Simulation summary

compound	symmetry	system	functional	remark	result
bare Ge(100) in the p(2×2) buckled-dimer reconstruction	-	surface Ge atom (bonded to 3 Ge, and to N of the adsorbate; 0.5 Å below the adsorbate-free surface's top heavy atom) beside intact adsorbed SiMe3(NMe2), surface concentration Γ = 0.78 nm⁻²	r²SCAN on r²SCAN+rVV10 geometries	-	ground-state Bader charge of Ge 0.24 e; Bader atomic charge q(Ge) in the core-hole final state, hole charge counted 0.03 e
GaSb	F-43m	Ge on Sb's site at the antiphase boundary on (110), charge -1	r²SCAN (VASP)	-	net atomic charge of Ge from Bader analysis, site nearest the fault plane -0.2 e; d_min(Ge–Ga) at the site closest to the fault plane 2.466 Å; distance of the Ge atom from its nominal position when occupying the site nearest the fault plane 0.01 Å; germanium Bader net charge away from the fault (bulk-like site) -0.3 e; minimum Ge–Ga distance far from the fault plane 2.455 Å; distance of the Ge atom from its ideal site in the bulk-like region far from the fault 0.01 Å
zinc-blende SiGe	-	Vac(Ge) defect, an ordered alloy, charge 0, atom: Ge with 4 Si at 2.41 to 2.56 Å, 3.6 Å from the defect	r2SCAN meta-GGA	metastable, as the same atoms form a lower defect	ground-state Bader charge of Ge -0.24 e; Δq_Bader(Ge) relative to the pristine bulk 0.11 e
TiSi2	#70	Ge on Ti's site at the stacking fault on (001), 1/4[110] shift, indexed in the cell with c > a > b	r2SCAN meta-GGA	-	net atomic charge of Ge from Bader analysis, site nearest the fault plane -0.17 e; d_min(Ge–X) at the site nearest the fault plane, X = any neighboring atom 2.502 Å; germanium Bader net charge away from the fault (bulk-like site) -0.09 e; d_NN(Ge) far from the fault 2.521 Å; relaxation volume far from the fault 6.2 Å3
argutite (GeO2)	-	Vac(O)-Vac(O) pair, q = 0	r2SCAN meta-GGA	the vacancy's electrons may be shared out unevenly	Bader atomic charge at a single Ge site (distance to defect centre: 3.3 Å) 2.48 e; average Bader charge of 6 O atoms 3.6 Å from the defect center -1.28 e; average Bader charge of 2 O atoms 3.7 Å from the defect center -1.29 e; Bader atomic charge at a single O site (distance to defect centre: 5.1 Å) -1.31 e
bare Rh(111) slab	-	Ge atom (bonded to 3 Rh of the surface) of reacted GeCl4 (split into Ge (on Rh) and 4 × Cl (on Rh)), surface concentration Γ = 1.01 nm⁻²	r²SCAN on r²SCAN+rVV10 geometries	other products may be lower	ground-state Bader charge of Ge 0.47 e; Bader atomic charge q(Ge) in the core-hole final state, hole charge counted 0.29 e; extra electrons in the adsorbate's Bader volumes with the core hole relative to the ground state (overestimate of charge transfer) 1.17
interstitially incorporated Ge in amorphous Al2O3	-	q = +4, average of the lowest-energy sites of the cells	r2SCAN meta-GGA	a learned potential made the glass	QTAIM charge of Ge 2.51 e; total magnetic moment 0 Bohr magnetons
NiAl	#221	Ge on Al's site at the antiphase boundary on (110), R = 1/2[1-11], after in-plane sliding away from the ideal structure	r2SCAN meta-GGA	-	net atomic charge of Ge from Bader analysis, site nearest the fault plane -0.26 e; d_min(Ge–X) at the site nearest the fault plane, X = any neighboring atom 2.431 Å; germanium Bader net charge away from the fault (bulk-like site) -0.14 e; d_NN(Ge) far from the fault 2.455 Å; relaxation volume far from the fault 0.6 Å3
GaAs	F-43m	Ge on As's site at the antiphase boundary on (110), after sliding sideways from the ideal structure, charge -1	r²SCAN (VASP)	-	net atomic charge of Ge from Bader analysis, site nearest the fault plane -0.1 e; d_min(Ge–Ga) at the site closest to the fault plane 2.415 Å; distance of the Ge atom from its nominal position when occupying the site nearest the fault plane 0.01 Å; germanium Bader net charge away from the fault (bulk-like site) -0.4 e; minimum Ge–Ga distance far from the fault plane 2.396 Å; distance of the Ge atom from its ideal site in the bulk-like region far from the fault 0.01 Å
interstitial Ge impurity in carbon-doped silicon oxide (SiCOH) with 2 CH3 per 3 Si	-	q = 0, average of the lowest-energy sites of the cells	r2SCAN meta-GGA	the glass is a bond-switching model	QTAIM charge of Ge 1.15 e; total magnetic moment 0 Bohr magnetons
Ru	#194	Ge on Ru's site at the top of the slip by 1/3[-12-10] on (10-10)	r2SCAN meta-GGA	-	net atomic charge of Ge from Bader analysis, site nearest the fault plane 0.18 e; d_min(Ge–X) at the site nearest the fault plane, X = any neighboring atom 2.522 Å; germanium Bader net charge away from the fault (bulk-like site) 0.18 e; d_NN(Ge) far from the fault 2.663 Å; relaxation volume far from the fault 1.0 Å3
InN	#186	Ge on In's site at the I2 stacking fault on (0001), q = +1	r2SCAN meta-GGA	-	net atomic charge of Ge from Bader analysis, site nearest the fault plane 2.00 e; d_min(Ge–X) at the site nearest the fault plane, X = any neighboring atom 1.916 Å; germanium Bader net charge away from the fault (bulk-like site) 2.02 e; d_NN(Ge) far from the fault 1.914 Å